{"formula": "monoclinic GaNi2La4Ge4", "sg": "No. 12", "xc": "r²SCAN", "occupation n_5d per La atom": 2.2, "occupied La 5d band center relative to the Fermi level [eV]": -2.25, "occupation n_4f per La atom": 0.2, "occupied La 4f band center relative to the Fermi level [eV]": -1.50, "occupation n_3d per Ni atom": 8.8, "occupied Ni 3d band center relative to the Fermi level [eV]": -1.85}
{"formula": "triclinic C10H8Cl2CuN2", "sg": "No. 2", "xc": "r2SCAN+rVV10", "occupation n_2p per N atom": 3.4, "band center ε_2p − E_VBM of occupied N states [eV]": -5.07, "occupation n_1s per H atom": 0.7, "band center ε_1s − E_VBM of occupied H states [eV]": -6.26, "occupation n_3d per Cu atom": 9.3, "band center ε_3d − E_VBM of occupied Cu states [eV]": -2.15}
{"formula": "tetragonal Ni2BaSbAs", "sg": "No. 107", "xc": "r²SCAN", "occupation n_5p per Sb atom": 4.0, "occupied Sb 5p band center relative to the Fermi level [eV]": -3.29, "occupation n_4s per As atom": 1.7, "occupied As 4s band center relative to the Fermi level [eV]": -11.49, "occupation n_4p per As atom": 4.1, "occupied As 4p band center relative to the Fermi level [eV]": -3.67}
{"formula": "Ga2SnSe4", "sg": "Cccm", "xc": "r2SCAN+rVV10", "occupation n_4s per Ga atom": 1.0, "band center ε_4s − E_VBM of occupied Ga states [eV]": -7.06, "occupation n_4p per Ga atom": 1.7, "occupation n_5s per Sn atom": 1.9, "band center ε_5s − E_VBM of occupied Sn states [eV]": -5.52, "occupation n_5p per Sn atom": 1.5}
{"formula": "monoclinic AlIn2AsSe3", "sg": "No. 8", "xc": "r2SCAN+rVV10", "occupation n_4p per As atom": 3.8, "band center ε_4p − E_VBM of occupied As states [eV]": -2.87, "occupation n_4p per Se atom": 4.5, "band center ε_4p − E_VBM of occupied Se states [eV]": -2.74}
{"formula": "HfNi9Ge2", "sg": "P4/mmm", "xc": "r²SCAN", "occupation n_5d per Hf atom": 3.3, "occupied Hf 5d band center relative to the Fermi level [eV]": -3.25, "occupation n_3d per Ni atom": 8.9, "occupied Ni 3d band center relative to the Fermi level [eV]": -1.97, "occupation n_4s per Ge atom": 1.5, "occupied Ge 4s band center relative to the Fermi level [eV]": -9.83}
{"formula": "cubic Co6La12Sr", "sg": "No. 204", "xc": "r²SCAN", "occupation n_5d per La atom": 2.3, "occupied La 5d band center relative to the Fermi level [eV]": -1.42, "occupation n_4f per La atom": 0.2, "occupied La 4f band center relative to the Fermi level [eV]": -1.25, "occupation n_3d per Co atom": 7.9, "occupied Co 3d band center relative to the Fermi level [eV]": -1.70}
{"formula": "triclinic C13H16N4PtS4", "sg": "No. 2", "xc": "r2SCAN+rVV10", "occupation n_2p per N atom": 3.1, "band center ε_2p − E_VBM of occupied N states [eV]": -5.39, "occupation n_1s per H atom": 0.6, "band center ε_1s − E_VBM of occupied H states [eV]": -6.33, "occupation n_5d per Pt atom": 8.6, "band center ε_5d − E_VBM of occupied Pt states [eV]": -3.31}
{"formula": "tetragonal GaIn2Ag", "sg": "No. 123", "xc": "r²SCAN", "occupation n_4d per Ag atom": 9.8, "occupied Ag 4d band center relative to the Fermi level [eV]": -5.26, "occupation n_5s per In atom": 1.2, "occupied In 5s band center relative to the Fermi level [eV]": -5.16, "occupation n_5p per In atom": 2.0, "occupied In 5p band center relative to the Fermi level [eV]": -3.76}
{"formula": "monoclinic AgRb2SbCl6", "sg": "No. 14", "xc": "r2SCAN+rVV10", "occupation n_5p per Sb atom": 2.0, "occupation n_3p per Cl atom": 5.6, "band center ε_3p − E_VBM of occupied Cl states [eV]": -3.23}
{"formula": "Ni12GaSn3", "sg": "P4/mmm", "xc": "r²SCAN", "occupation n_3d per Ni atom": 8.9, "occupied Ni 3d band center relative to the Fermi level [eV]": -1.80, "occupation n_4s per Ga atom": 1.3, "occupied Ga 4s band center relative to the Fermi level [eV]": -7.32, "occupation n_4p per Ga atom": 2.5, "occupied Ga 4p band center relative to the Fermi level [eV]": -4.28}
{"formula": "trigonal Y3SBr7", "sg": "No. 156", "xc": "r2SCAN+rVV10", "occupation n_4d per Y atom": 1.7, "occupation n_3p per S atom": 4.7, "band center ε_3p − E_VBM of occupied S states [eV]": -0.81, "occupation n_4p per Br atom": 5.4, "band center ε_4p − E_VBM of occupied Br states [eV]": -1.54}
{"formula": "trigonal Zn2RbCs3Cl8", "sg": "No. 164", "xc": "r2SCAN+rVV10", "occupation n_3p per Cl atom": 5.7, "band center ε_3p − E_VBM of occupied Cl states [eV]": -0.99}
{"formula": "orthorhombic GaPd14Ni", "sg": "No. 38", "xc": "r²SCAN", "occupation n_4p per Ga atom": 2.1, "occupied Ga 4p band center relative to the Fermi level [eV]": -3.97}
{"formula": "tetragonal AlCu2Sc2", "sg": "No. 127", "xc": "r²SCAN", "occupation n_3d per Sc atom": 1.9, "occupied Sc 3d band center relative to the Fermi level [eV]": -1.91, "occupation n_3d per Cu atom": 9.7, "occupied Cu 3d band center relative to the Fermi level [eV]": -3.57, "occupation n_3p per Al atom": 2.7, "occupied Al 3p band center relative to the Fermi level [eV]": -2.35}
{"formula": "monoclinic Ga11In17Ag", "sg": "No. 8", "xc": "r²SCAN", "occupation n_4d per Ag atom": 9.7, "occupied Ag 4d band center relative to the Fermi level [eV]": -5.50, "occupation n_5s per In atom": 1.2, "occupied In 5s band center relative to the Fermi level [eV]": -4.67, "occupation n_5p per In atom": 1.7, "occupied In 5p band center relative to the Fermi level [eV]": -3.68}
{"formula": "Y5HfRh6", "sg": "Immm", "xc": "r²SCAN", "occupation n_4d per Y atom": 2.0, "occupied Y 4d band center relative to the Fermi level [eV]": -2.68, "occupation n_5d per Hf atom": 2.7, "occupied Hf 5d band center relative to the Fermi level [eV]": -2.92, "occupation n_4d per Rh atom": 8.4, "occupied Rh 4d band center relative to the Fermi level [eV]": -2.67}
{"formula": "tetragonal Pd4Mn", "sg": "No. 87", "xc": "r²SCAN", "occupation n_3d per Mn atom": 5.4, "occupied Mn 3d band center relative to the Fermi level [eV]": -2.93, "occupation n_4d per Pd atom": 9.4, "occupied Pd 4d band center relative to the Fermi level [eV]": -2.53}
{"formula": "tetragonal ZnNiSrGe2", "sg": "No. 119", "xc": "r²SCAN", "occupation n_3d per Ni atom": 9.0, "occupied Ni 3d band center relative to the Fermi level [eV]": -1.57, "occupation n_3d per Zn atom": 9.9, "occupied Zn 3d band center relative to the Fermi level [eV]": -7.71, "occupation n_4s per Ge atom": 1.6, "occupied Ge 4s band center relative to the Fermi level [eV]": -8.82}
{"formula": "cubic CdNi3N", "sg": "No. 221", "xc": "r²SCAN", "occupation n_3d per Ni atom": 8.8, "occupied Ni 3d band center relative to the Fermi level [eV]": -1.78, "occupation n_4d per Cd atom": 10, "occupied Cd 4d band center relative to the Fermi level [eV]": -9.24, "occupation n_2p per N atom": 4.4, "occupied N 2p band center relative to the Fermi level [eV]": -6.42}
{"formula": "Ba2CoRhGa6", "sg": "R-3m", "xc": "r²SCAN", "occupation n_4s per Ga atom": 1.2, "occupied Ga 4s band center relative to the Fermi level [eV]": -6.29, "occupation n_4p per Ga atom": 2.3, "occupied Ga 4p band center relative to the Fermi level [eV]": -2.99}
{"formula": "monoclinic MoUBaO6", "sg": "No. 15", "xc": "r2SCAN+U", "occupation n_5p per Ba atom": 5.9, "band center ε_5p − E_VBM of occupied Ba states [eV]": -11.74, "occupation n_6d per U atom": 1.7, "band center ε_6d − E_VBM of occupied U states [eV]": -4.78, "occupation n_5f per U atom": 2.4, "band center ε_5f − E_VBM of occupied U states [eV]": -3.12}
{"formula": "triclinic Ir3Ti4", "sg": "No. 2", "xc": "r²SCAN", "occupation n_3d per Ti atom": 2.9, "occupied Ti 3d band center relative to the Fermi level [eV]": -2.51, "occupation n_5d per Ir atom": 8.0, "occupied Ir 5d band center relative to the Fermi level [eV]": -3.86}
{"formula": "tetragonal In2Pt8As", "sg": "No. 123", "xc": "r²SCAN", "occupation n_4s per As atom": 1.6, "occupied As 4s band center relative to the Fermi level [eV]": -12.82, "occupation n_4p per As atom": 3.5, "occupied As 4p band center relative to the Fermi level [eV]": -5.62}
{"formula": "orthorhombic AlPt2Ba5O11", "sg": "No. 62", "xc": "r²SCAN", "occupation n_2p per O atom": 5.2, "occupied O 2p band center relative to the Fermi level [eV]": -2.74}
{"formula": "hexagonal Al2Fr3H9", "sg": "No. 194", "xc": "r²SCAN", "occupation n_3p per Al atom": 2.1, "band center ε_3p − E_VBM of occupied Al states [eV]": -2.66, "occupation n_1s per H atom": 1.3, "band center ε_1s − E_VBM of occupied H states [eV]": -1.69}
{"formula": "monoclinic SnNiY2", "sg": "No. 11", "xc": "r²SCAN", "occupation n_4d per Y atom": 2.0, "occupied Y 4d band center relative to the Fermi level [eV]": -1.88, "occupation n_3d per Ni atom": 8.9, "occupied Ni 3d band center relative to the Fermi level [eV]": -1.76, "occupation n_5s per Sn atom": 1.4, "occupied Sn 5s band center relative to the Fermi level [eV]": -7.66}
{"formula": "orthorhombic Mo3W2Nb3", "sg": "No. 71", "xc": "r²SCAN", "occupation n_4d per Nb atom": 4.2, "occupied Nb 4d band center relative to the Fermi level [eV]": -2.21, "occupation n_5d per W atom": 4.9, "occupied W 5d band center relative to the Fermi level [eV]": -2.45, "occupation n_4d per Mo atom": 5.2, "occupied Mo 4d band center relative to the Fermi level [eV]": -2.38}
{"formula": "orthorhombic NiMnY2Ge4", "sg": "No. 38", "xc": "r²SCAN", "occupation n_4s per Ge atom": 1.4, "occupied Ge 4s band center relative to the Fermi level [eV]": -9.22, "occupation n_4p per Ge atom": 3.0, "occupied Ge 4p band center relative to the Fermi level [eV]": -3.56}
{"formula": "orthorhombic FeCu2GeS4", "sg": "No. 31", "xc": "r²SCAN", "occupation n_3d per Cu atom": 9.7, "band center ε_3d − E_VBM of occupied Cu states [eV]": -1.98, "occupation n_3d per Fe atom": 6.4, "band center ε_3d − E_VBM of occupied Fe states [eV]": -2.99, "occupation n_4s per Ge atom": 1.3, "band center ε_4s − E_VBM of occupied Ge states [eV]": -10.66}
{"formula": "CsEuBi", "sg": "P4/nmm", "xc": "r2SCAN+rVV10", "occupation n_5p per Cs atom": 5.9, "band center ε_5p − E_VBM of occupied Cs states [eV]": -10.34, "occupation n_5d per Eu atom": 1.3, "occupation n_4f per Eu atom": 7.0, "band center ε_4f − E_VBM of occupied Eu states [eV]": -0.09, "occupation n_6s per Bi atom": 1.6}
{"formula": "monoclinic OsBr6Cl", "sg": "No. 15", "xc": "r2SCAN+rVV10", "occupation n_5d per Os atom": 6.1, "band center ε_5d − E_VBM of occupied Os states [eV]": -3.45, "occupation n_4p per Br atom": 5.1, "band center ε_4p − E_VBM of occupied Br states [eV]": -2.20, "occupation n_3p per Cl atom": 5.1, "band center ε_3p − E_VBM of occupied Cl states [eV]": -2.73}